First-principles data

Formula; Symmetry; Functional; Total magnetic moment per atom [μB/atom]
MoSnO4F2; P-1; HSEsol; 0.00